DFT results

* cubic Ir (space group Fm-3m), N–vacancy complex, N next to 3 Ir, including the vacancy's formation, N taken from NH3 with release of H2: r2SCAN+rVV10 on rescaled r2SCAN geometries (remark: not checked against measurements) solution energy without ZPE correction 4.78 eV, ZPE-corrected solution energy (ZPE from r2SCAN) 4.35 eV
* TiO2 in the α-PbO2 structure with 2 Ti replaced by Sn in a cell of 8 formula units, one quasi-random cell, stress-free, space group Pc: r2SCAN+rVV10 (remark: not checked against measurements; the α-PbO2-type cell's phonons weren't tested) average bond length at the Ti sites 1.939 Å, effective co-ordination number of titanium 5.4, average bond length at the Sn sites 2.046 Å, effective co-ordination number of tin 5.9
* Si-Si cleavage reaction between F⁻(aq) and the SiH(SiH3)2-SiH3 cluster model of silicon, 3 further explicit waters, etchant at 1 mol/L, direct path with no adduct: LC-ωPBE-D3(BJ)/SMD//B3LYP-D4 (remark: this method missed its lab check; the change with temperature is unreliable) decadic logarithm of the Eyring–Polanyi rate per bond in s⁻¹ at 80 °C with etchant at 1 mol dm⁻³ -8.9
* cubic RuAl (space group Pm-3m), phosphorus hopping between interstitial positions, under 1 bar of P2, as if the solution stayed dilute and no compound formed: r2SCAN + harmonic transition-state theory (remark: not checked against measurements) log10 P (permeability in atoms/m/s, T = 100 °C) -12.5, log10 P (permeability in atoms/m/s, T = 400 °C) 0.8, log10 P (permeability in atoms/m/s, T = 800 °C) 7.1
* the aqueous conversion of [Cd(NO3)(H2O)5]⁺ (distorted pentagonal bipyramidal, singlet, ligand bound by 2 O) to [Cd(NO3)(H2O)5]⁺ (octahedral, singlet, ligand bound by 1 O), ligand, in any protonation state: nitrate: LC-ωPBE-D3(BJ)/SMD//B3LYP-D4 with no outer waters (remark: not checked against measurements) standard free energy change ΔG° at 25 °C 6.2 kJ/mol
* gas-phase dissociation InH3(NCMe) → InH3 + MeCN, NCMe: acetonitrile: CCSD(T)//ωB97X-D3(BJ) (remark: not checked against measurements) BDE at 0 K 0.54 eV
* methylated amorphous SiO2 with 2.8 Si-CH3/nm² and 1.4 OH/nm² (model of SiOCH), tris(tert-butoxy)(hydroxy)silane adsorbed, 1.45 nm² cell, gas at 10 Pa: transition-state theory on HSE06-D3(BJ)//r2SCAN+rVV10 (remark: not checked against measurements; one patch of a glass that a learned potential made; the slab may have a lower form) base-10 logarithm of the equilibrium fractional coverage of the intact adsorbate at 250 °C, without reactions -5.3
* interstitial hydrogen in amorphous indium gallium zinc oxide (In:Ga:Zn = 1:4:1), 174-atom sample no. 2: DD-PBE0 + transition-state theory with r2SCAN prefactors (remark: a learned potential made the glass; the activation energy is too high, to judge by measurements) diffusion activation energy of the defect (charge state +1, 100–400 °C) 1.38 eV, log10 D0 (cm²/s), q = +1, 100–400 °C -1.8
* tetragonal rutile SnO2, arsenic interstitial (As_i), in the lowest form on its migration path: PBEsol (remark: depends on the cell's size; a rival form or path lies close; not checked against measurements) lowest eigenvalue of the elastic dipole tensor in charge state +3, with the Fermi level at the VBM (positive for lattice expansion) 14.3 eV, second-largest principal value of the elastic dipole tensor Pij at q = +3 with the Fermi level at the valence band edge (positive sign for expansion) 15.8 eV, P_max(q = +3, EF = E_VBM), largest eigenvalue of the elastic dipole tensor (positive = expansion) 25.7 eV
* monoclinic (P21/c) HfO2 with Ba on 3.12% of the cation sites and compensating vacancies on 1.56% of the O sites, clamped to the polar phase's (001) plane at 0% biaxial strain, in its own lowest orientation, one quasi-random Hf31BaO63 cell: r2SCAN+rVV10 ECN(Ba) 5.8, d_mean(Ba), bond length 2.544 Å, ECN(Hf) 6.6, d_mean(Hf), bond length 2.123 Å, ECN(O) 3.3, d_mean(O), bond length 2.124 Å
* bare Ru(0001), reaction [C5H14NSi]* + Hf(OtBu)4 → OtBu* + [C5H14NSi]Hf(OtBu)3* (Hf(OtBu)4 = tetrakis(tert-butoxo)hafnium) at a full inhibitor layer of (dimethylamino)trimethylsilane (bound by SiMe3(NMe2) → SiC5H14N* + ½ H2; 1.9 per nm²), less one molecule per cell,, 1.57 nm² cell: rev-vdW-DF2//r2SCAN+rVV10 (remark: not checked against measurements; from a constrained structure, not a true saddle) apparent activation energy relative to the separated reactants 1.94 eV, ΔE‡ (from the adsorbed state) 2.91 eV
* polar orthorhombic (Pca21) Hf0.5Zr0.5O2, stress-free, one quasi-random Hf16Zr16O64 cell, uniform polarization reversal through the tetragonal structure: r2SCAN (remark: the same calculation in r2SCAN+rVV10 missed its lab check; real films switch at far lower fields) intrinsic coercive field from the maximum slope of the switching path, forward 14.2 MV/cm, intrinsic coercive field from the maximum slope of the switching path, backward 14.3 MV/cm
* Mo self-adatom at a close-packed step on Mo(110), Co impurities filling alternate edge positions: transition-state theory on RPBE with PBEsol's prefactor (remark: the same calculation in r2SCAN+rVV10 missed its lab check on barriers; the added element's arrangement is assumed) single-path rate of terrace migration by hopping at 25 °C 20 s⁻¹, single-path rate of terrace migration by hopping at 100 °C 3300 s⁻¹, single-path rate of terrace migration by hopping at 250 °C 1.1e+06 s⁻¹, single-path rate of terrace migration by hopping at 400 °C 2.8e+07 s⁻¹
* gas-phase oxygen transfer Ru(PhEt) + N2O → RuO(PhEt) + N2, PhEt: ethylbenzene: PBE0-D3(BJ)//ωB97X-D3(BJ) (ωB97X-V for some structures) (remark: the same calculation in ωB97M-V missed its lab check on activation energies; a lower saddle may exist) enthalpy change from the isolated reactants to the transition state of step 2 of 2 on the S = 1 surface at 298 K -65.3 kJ/mol
* corundum-type Ga2O3, zirconium-for-gallium substitution (Zr_Ga), with the pure elements as reservoirs: r2SCAN with HSE06 band edges (remark: not checked against measurements) defect formation energy at mid-gap -4.49 eV, most stable charge state with the Fermi level at midgap 1 e
* gas-phase dissociation HfCl3(NEt2) → HfCl3 + NEt2: B2GP-PLYP-D3(BJ)//ωB97X-D3(BJ) (remark: not checked against measurements) BDE at 0 K 4.37 eV